Computed values

Fe8Ni (space group R-3)
functional: r2SCAN
average surface energy of the equilibrium crystal shape: 2.555 J m⁻²
flatness of the Wulff construction: 1
equilibrium crystal shape (ECS) elongation: 1.01
ECS sphericity: 0.97
formation energy of a 5-nanometer particle: 0.191 eV atom⁻¹

TiVB₄ (space group Immm, no. 71)
functional: r2SCAN
average surface energy of the equilibrium crystal shape: 2.716 J m⁻²
flatness of the Wulff construction: 1.07
equilibrium crystal shape (ECS) elongation: 1.01
ECS sphericity: 0.90
formation energy of a 5-nanometer particle: -0.754 eV atom⁻¹

Sr₂Hf₇O₁₆ (space group R3̄, no. 148), face: (1 1 12)
functional: r2SCAN+rVV10
average surface energy of the equilibrium crystal shape: 1.26 J m⁻²
percentage area of the main crystallographic form in the equilibrium habit: 85 %
flatness of the Wulff construction: 1
equilibrium crystal shape (ECS) elongation: 1.3
ECS sphericity: 0.84
formation energy of a 5-nanometer particle: -3.658 eV atom⁻¹